First-principles data

NaInS2 [P3m1]; SOGGA (remark: doubtful: the cell is unstable against strain in DFT); C11: 86.65 GPa; C12: 36.55 GPa; C13: 26.80 GPa; C33: 95.76 GPa; C44: -9.22 GPa
AuNbF6 [Fm-3m]; DFT (PBEsol) (remark: doubtful: the cell is unstable against strain in DFT); C11: 28.62 GPa; C12: 37.32 GPa; C44: -0.86 GPa
ScLiO2 [R-3m]; rigid-ion Morse (force field); C11: 220.6 GPa; C12: 64.79 GPa; C13: 59.40 GPa; C33: 385.1 GPa; C44: -9.23 GPa; maximum zone-centre vibrational frequency of the computational cell: 960.7 cm⁻¹
Ru2AlSi2 [P-3m1]; DFT (PBEsol) (remark: doubtful: the cell is unstable against strain in DFT); C11: 291.7 GPa; C12: 130.5 GPa; C13: 136.2 GPa; C33: 392.9 GPa; C44: -19.40 GPa
WAg2Ni [P4/mmm]; PET-OMat-S (machine-learned potential) (remark: doubtful: the cell is unstable against strain in DFT); C11: 177.2 GPa; C12: 219.1 GPa; C13: 111.1 GPa; C33: 195.9 GPa; C44: 41.31 GPa
TlHCl [I4/mmm]; DFT (LDA); C11: 22.38 GPa; C12: 15.24 GPa; C13: -2.23 GPa; C33: 21.90 GPa; C44: -1.81 GPa
NiAu2Si [I4/mmm]; DFT (PBEsol) (remark: doubtful: the cell is unstable against strain in DFT); C11: 59.66 GPa; C12: 302.5 GPa; C13: 155.4 GPa; C33: 174.9 GPa; C44: 25.06 GPa
ZrGa2Al3 [P-4m2]; hybrid DFT (HSE06) (remark: doubtful: the cell is unstable against strain in DFT); C11: 140.2 GPa; C12: 32.18 GPa; C13: 62.98 GPa; C33: 210.5 GPa; C44: -29.98 GPa
KNaMgTe2 [I-4m2]; DFT (LDA); C11: 41.69 GPa; C12: 11.11 GPa; C13: 10.81 GPa; C33: 40.06 GPa; C44: -0.24 GPa
Rb2CsNbSe4 [I-42m]; SG4; C11: 20.00 GPa; C12: 9.72 GPa; C13: 11.12 GPa; C33: 9.80 GPa; C44: 2.25 GPa
NaAlS2 [R-3m]; hybrid DFT (HSE06) (remark: doubtful: the cell is unstable against strain in DFT); C11: 105.4 GPa; C12: 30.92 GPa; C13: 15.80 GPa; C33: 186.7 GPa; C44: -23.89 GPa
TaRh2In [Fm-3m]; hybrid DFT (HSE06) (remark: doubtful: the cell is unstable against strain in DFT); C11: 63.14 GPa; C12: 302.0 GPa; C44: 23.24 GPa
LaY2O4I [P4/mmm]; MACE-MPA-0 (machine-learned potential); C11: 165.9 GPa; C12: 51.42 GPa; C13: 19.43 GPa; C33: 73.19 GPa; C44: -10.84 GPa
Sn3Ge2 [R3m]; GFN1-xTB (tight binding); C11: 71.45 GPa; C12: 70.90 GPa; C13: 49.30 GPa; C33: 87.27 GPa; C44: 14.44 GPa
Na2CuPS4 [I-4]; PET-OMAD-S (machine-learned potential); C11: 66.78 GPa; C12: 31.41 GPa; C13: 32.19 GPa; C33: 27.14 GPa; C44: 16.86 GPa
BaAl5 [P6/mmm]; PET-OMat-S (machine-learned potential); C11: 85.50 GPa; C12: 56.67 GPa; C13: 16.34 GPa; C33: 92.31 GPa; C44: -13.56 GPa